With r2SCAN with semicore states, we obtain for an O atom (bonded to 3 In and 1 Zn at 1.96 to 2.18 Å) in a-InGaZnO (In:Ga:Zn = 3:1:1) (pristine structure from quench run 6) (remark: such values missed their lab check; a learned potential made the glass) an electric quadrupole coupling constant C_Q of the O-17 nucleus of 1.78 MHz.
Calculations on an O atom (bonded to 1 In and 2 Ga; 2.63 Å from the defect) (the lower in coupling of 2 such) at an O vacancy holding two H (charge 0; as two H on metals; the missing O was bonded to 3 Ga; nearest metals Ga at 1.9 Å, Ga at 2.3 Å, Ga at 2.4 Å, Ga at 2.9 Å and Ga at 3.0 Å) in amorphous In-Ga-O with In:Ga = 1:2 with LAK on r2SCAN geometries (remark: such values missed their lab check; a learned potential made the glass) yield an electric quadrupole coupling constant C_Q of the O-17 nucleus of 3.69 MHz.
With LAK on r2SCAN geometries, we obtain for an O atom (bonded to 3 Zn at 1.91 to 1.95 Å) in amorphous Ga-Zn-O with Ga:Zn = 1:2 (pristine structure from quench run 4) (remark: such values missed their lab check; a learned potential made the glass) an electric quadrupole coupling constant C_Q of the O-17 nucleus of 2.40 MHz.
With HSE06 on r2SCAN geometries, we obtain for an O atom (bonded to 2 In and 2 Ga; 3.85 Å from the defect) at interstitial H (charge +1; as a hydroxyl; nearest metals Ga at 2.4 Å, Ga at 2.5 Å, In at 2.7 Å, Ga at 2.9 Å and Ga at 3.0 Å) in a-InGaZnO (In:Ga:Zn = 2:3:1) (remark: such values missed their lab check; a learned potential made the glass) an electric quadrupole coupling constant C_Q of the O-17 nucleus of 1.93 MHz.
With HSE06 on r2SCAN geometries, we obtain for an O atom (bonded to 2 Ga and 1 Zn; 2.91 Å from the defect) at interstitial H (charge +1; as a hydroxyl; nearest metals Ga at 2.2 Å, Ga at 2.4 Å, Ga at 2.6 Å, Ga at 3.1 Å and Zn at 3.3 Å) in amorphous Ga-Zn-O with Ga:Zn = 2:1 (remark: such values missed their lab check; a learned potential made the glass) an electric quadrupole coupling constant C_Q of the O-17 nucleus of 6.00 MHz.
Calculations on an O atom (bonded to 3 In and 1 Ga at 1.99 to 2.20 Å) in amorphous In-Ga oxide (In:Ga = 3:1) (defect-free, quenched sample 8) with r2SCAN with semicore states (remark: such values missed their lab check; a learned potential made the glass) yield an electric quadrupole coupling constant C_Q of the O-17 nucleus of 2.81 MHz.
Calculations on an O atom (bonded to 3 Ga at 1.93 to 1.99 Å) in amorphous In-Ga-O with In:Ga = 1:5 (pristine structure from quench run 8) with r2SCAN with semicore states (remark: such values missed their lab check; a learned potential made the glass) yield an electric quadrupole coupling constant C_Q of the O-17 nucleus of 4.22 MHz.
Calculations on an O atom (bonded to 1 In and 2 Ga; 3.22 Å from the defect) at interstitial H (charge +1; as a hydroxyl; nearest metals Ga at 2.4 Å, Zn at 2.5 Å, In at 2.6 Å, In at 2.8 Å and Zn at 3.4 Å) in a-InGaZnO (In:Ga:Zn = 1:4:1) with r2SCAN (remark: such values missed their lab check; a learned potential made the glass) yield an electric quadrupole coupling constant C_Q of the O-17 nucleus of 6.49 MHz and an EFG asymmetry parameter η of 0.13.
Calculations on an O atom (bonded to 3 In and 1 Zn; 3.29 Å from the defect) at an O vacancy with one H 2.6 Å away (charge -1; as H on metal; the missing O was bonded to 1 In, 1 Ga and 2 Zn; the metals nearest to the vacant site are Ga at 1.6 Å, In at 1.7 Å, Zn at 2.2 Å, Zn at 2.3 Å and Zn at 3.6 Å) in amorphous In-Ga-Zn oxide (In:Ga:Zn = 2:1:1) with LAK on r2SCAN geometries (remark: such values missed their lab check; a learned potential made the glass; metals trap two of the electrons, and in HSE06 such forms are almost never as stable as charge +1) yield an electric quadrupole coupling constant C_Q of the O-17 nucleus of -2.25 MHz.
With r2SCAN, we obtain for an O atom (bonded to 4 In; 3.24 Å from the defect) at an O vacancy (charge +2; the missing O was bonded to 4 In; nearest metals In at 2.2 Å, In at 2.4 Å, In at 2.5 Å, In at 2.7 Å and In at 3.6 Å) in a-InGaZnO (In:Ga:Zn = 4:1:1) (remark: such values missed their lab check; a learned potential made the glass) an electric quadrupole coupling constant C_Q of the O-17 nucleus of -2.49 MHz and an EFG asymmetry parameter η of 0.72.
With LAK on r2SCAN geometries, we obtain for an O atom (bonded to 4 Zn at 1.94 to 2.06 Å) in amorphous Ga-Zn-O with Ga:Zn = 1:5 (pristine structure from quench run 6) (remark: such values missed their lab check; a learned potential made the glass) an electric quadrupole coupling constant C_Q of the O-17 nucleus of 2.43 MHz.
Calculations on an O atom (bonded to 1 In, 1 Ga and 2 Zn; 2.64 Å from the defect) at an O vacancy holding one H (charge -1; as H on metal; the missing O was bonded to 3 In and 1 Zn; nearest metals In at 2.0 Å, Zn at 2.4 Å, In at 2.4 Å, In at 2.5 Å and Zn at 2.9 Å) in a-InGaZnO (In:Ga:Zn = 2:1:3) with HSE06 on r2SCAN geometries (remark: such values missed their lab check; a learned potential made the glass; metals trap two of the electrons, and in HSE06 such forms are almost never as stable as charge +1; includes a lasting rearrangement of the glass) yield an electric quadrupole coupling constant C_Q of the O-17 nucleus of 1.55 MHz.
With LAK on r2SCAN geometries, we obtain for an O atom (bonded to 1 Ga and 3 Zn; 3.85 Å from the defect) at interstitial H (charge +1; as a hydroxyl; nearest metals Ga at 2.2 Å, Ga at 2.4 Å, Zn at 2.5 Å, In at 3.0 Å and In at 3.0 Å) in a-InGaZnO (In:Ga:Zn = 3:2:1) (remark: such values missed their lab check; a learned potential made the glass) an electric quadrupole coupling constant C_Q of the O-17 nucleus of -2.16 MHz.
With r2SCAN, we obtain for an O atom (bonded to 3 In and 1 Ga; 3.37 Å from the defect) at an O vacancy (charge +2; the missing O was bonded to 3 In; nearest metals In at 2.2 Å, In at 2.3 Å, In at 2.5 Å, In at 3.4 Å and In at 3.4 Å) in amorphous In-Ga-O with In:Ga = 2:1 (remark: such values missed their lab check; a learned potential made the glass) an electric quadrupole coupling constant C_Q of the O-17 nucleus of -3.61 MHz and an EFG asymmetry parameter η of 0.19.
With LAK on r2SCAN geometries, we obtain for an O atom (bonded to 2 Ga and 1 Zn at 1.83 to 2.36 Å) in amorphous In-Ga-Zn oxide (In:Ga:Zn = 1:3:6) (defect-free, quenched sample 5) (remark: such values missed their lab check; a learned potential made the glass) an electric quadrupole coupling constant C_Q of the O-17 nucleus of 5.81 MHz.
Calculations on an O atom (bonded to 3 In and 1 Ga; 3.20 Å from the defect) at an O vacancy holding one H (charge +1; as H on metal; the missing O was bonded to 2 In and 1 Ga; nearest metals In at 1.8 Å, In at 2.2 Å, Ga at 2.8 Å, In at 3.2 Å and In at 3.6 Å) in a-InGaZnO (In:Ga:Zn = 10:1:1) with LAK on r2SCAN geometries (remark: such values missed their lab check; a learned potential made the glass; the sign means little, as η is near 1) yield an electric quadrupole coupling constant C_Q of the O-17 nucleus of 4.22 MHz.
Calculations on an O atom (bonded to 1 Ga and 3 Zn; 3.62 Å from the defect) at an O vacancy (charge 0; the missing O was bonded to 2 Ga and 1 Zn; nearest metals Ga at 1.2 Å, Ga at 1.7 Å, Zn at 2.7 Å, Ga at 3.1 Å and Zn at 3.3 Å) in amorphous Ga-Zn-O with Ga:Zn = 1:1 with r2SCAN (remark: such values missed their lab check; a learned potential made the glass) yield an electric quadrupole coupling constant C_Q of the O-17 nucleus of 4.04 MHz and an EFG asymmetry parameter η of 0.52.
Calculations on an O atom (bonded to 3 In; 3.71 Å from the defect) at interstitial H (charge -1; as a hydroxyl; nearest metals In at 2.4 Å, In at 2.6 Å, In at 2.6 Å, In at 2.9 Å and In at 2.9 Å) in In2O3 in the amorphous phase with HSE06 on r2SCAN geometries (remark: such values missed their lab check; a learned potential made the glass; it may ionize in a larger cell; metals trap two of the electrons, and in HSE06 such forms are almost never as stable as charge +1; includes a lasting rearrangement of the glass) yield an electric quadrupole coupling constant C_Q of the O-17 nucleus of 5.62 MHz.
Calculations on an O atom (bonded to 3 Ga; 2.81 Å from the defect) at an O vacancy holding one H (charge +1; as H on metal; the missing O was bonded to 3 Ga; nearest metals Ga at 1.9 Å, Ga at 2.2 Å, Ga at 2.6 Å, Ga at 2.7 Å and Ga at 2.9 Å) in Ga2O3 in the amorphous phase with HSE06 on r2SCAN geometries (remark: such values missed their lab check; a learned potential made the glass) yield an electric quadrupole coupling constant C_Q of the O-17 nucleus of 3.63 MHz.
Calculations on an O atom (bonded to 2 In and 2 Zn at 1.91 to 2.26 Å) in amorphous In-Zn-O with In:Zn = 2:1 (pristine structure from quench run 5) with LAK on r2SCAN geometries (remark: such values missed their lab check; a learned potential made the glass) yield an electric quadrupole coupling constant C_Q of the O-17 nucleus of -1.92 MHz.
Calculations on an O atom (bonded to 3 Ga; 3.51 Å from the defect) at interstitial H (charge -1; as a hydroxyl; nearest metals Zn at 2.5 Å, Zn at 2.5 Å, Ga at 2.6 Å, Ga at 2.6 Å and Ga at 2.9 Å) in a-InGaZnO (In:Ga:Zn = 1:2:1) with LAK on r2SCAN geometries (remark: such values missed their lab check; a learned potential made the glass; metals trap two of the electrons, and in HSE06 such forms are almost never as stable as charge +1; includes a lasting rearrangement of the glass) yield an electric quadrupole coupling constant C_Q of the O-17 nucleus of 4.63 MHz.
Calculations on an O atom (of a hydroxyl; neighbours Zn at 1.92 Å (which has 4 O), Zn at 2.13 Å (4 O); H at 0.967 Å; 0.97 Å from the defect) at interstitial H (charge -1; as a hydroxyl; nearest metals Zn at 2.5 Å, Zn at 2.6 Å, Zn at 2.7 Å, Zn at 2.7 Å and In at 2.9 Å) in amorphous In-Zn oxide (In:Zn = 1:3) with LAK on r2SCAN geometries (remark: such values missed their lab check; a learned potential made the glass; it may ionize in a larger cell; metals trap two of the electrons, and in HSE06 such forms are almost never as stable as charge +1; includes a lasting rearrangement of the glass) yield an electric quadrupole coupling constant C_Q of the O-17 nucleus of -6.75 MHz and an EFG asymmetry parameter η of 0.76.
Calculations on an O atom (bonded to 3 Ga; 2.19 Å from the defect) at an O vacancy (charge +2; the missing O was bonded to 3 Ga; nearest metals Ga at 2.0 Å, Ga at 2.2 Å, Ga at 2.2 Å, Ga at 3.1 Å and Ga at 3.6 Å) in amorphous Ga-Zn-O with Ga:Zn = 5:1 with HSE06 on r2SCAN geometries (remark: such values missed their lab check; a learned potential made the glass) yield an electric quadrupole coupling constant C_Q of the O-17 nucleus of 6.60 MHz.
With LAK on r2SCAN geometries, we obtain for an O atom (bonded to 4 In; 2.98 Å from the defect) at an O vacancy holding two H (charge +2; as one H on metal and a hydroxyl; the missing O was bonded to 3 In; nearest metals In at 2.0 Å, In at 2.3 Å, In at 2.7 Å, Zn at 2.8 Å and In at 3.5 Å) in amorphous In-Zn-O with In:Zn = 5:1 (remark: such values missed their lab check; a learned potential made the glass) an electric quadrupole coupling constant C_Q of the O-17 nucleus of 1.86 MHz.
With LAK on r2SCAN geometries, we obtain for an O atom (neighbours Ga at 1.90 Å (which has 4 O), Zn at 2.07 Å (5 O), In at 2.08 Å (4 O), Zn at 2.08 Å (3 O); 2.57 Å from the defect) at interstitial H (charge -1; as H on metal; nearest metals Zn at 1.6 Å, In at 2.1 Å, In at 2.6 Å, In at 3.0 Å and In at 3.4 Å) in a-InGaZnO (In:Ga:Zn = 2:1:2) (remark: such values missed their lab check; a learned potential made the glass; usually not the lowest form at this charge) an electric quadrupole coupling constant C_Q of the O-17 nucleus of 2.39 MHz and an EFG asymmetry parameter η of 0.76.
Calculations on an O atom (of a hydroxyl; neighbours Ga at 1.94 Å (which has 6 O), In at 2.09 Å (4 O); H at 1.002 Å; 1.0 Å from the defect) at interstitial H (charge -1; as a hydroxyl; nearest metals Ga at 2.3 Å, In at 2.6 Å, In at 2.7 Å, Ga at 2.7 Å and Ga at 2.7 Å) in amorphous In-Ga-O with In:Ga = 1:1 with HSE06 on r2SCAN geometries (remark: such values missed their lab check; a learned potential made the glass; metals trap two of the electrons, and in HSE06 such forms are almost never as stable as charge +1; includes a lasting rearrangement of the glass) yield an electric quadrupole coupling constant C_Q of the O-17 nucleus of 6.96 MHz and an EFG asymmetry parameter η of 0.16.
Calculations on an O atom (bonded to 4 Zn; 2.82 Å from the defect) at interstitial H (charge -1; as a hydroxyl; nearest metals Zn at 2.2 Å, Zn at 2.3 Å, Zn at 2.4 Å, Zn at 2.4 Å and Zn at 2.5 Å) in amorphous In-Zn-O with In:Zn = 1:5 with r2SCAN (remark: such values missed their lab check; a learned potential made the glass; metals trap two of the electrons, and in HSE06 such forms are almost never as stable as charge +1; includes a lasting rearrangement of the glass) yield an electric quadrupole coupling constant C_Q of the O-17 nucleus of -2.95 MHz and an EFG asymmetry parameter η of 0.16.
With r2SCAN, we obtain for an O atom (bonded to 1 In and 3 Zn; 3.13 Å from the defect) at an O vacancy (charge 0; the missing O was bonded to 1 In and 2 Zn; nearest metals Zn at 1.6 Å, Zn at 1.6 Å, In at 1.9 Å, Zn at 3.3 Å and Zn at 3.4 Å) in amorphous In-Zn-O with In:Zn = 1:2 (remark: such values missed their lab check; a learned potential made the glass; the sign means little, as η is near 1) an electric quadrupole coupling constant C_Q of the O-17 nucleus of -3.08 MHz and an EFG asymmetry parameter η of 0.93.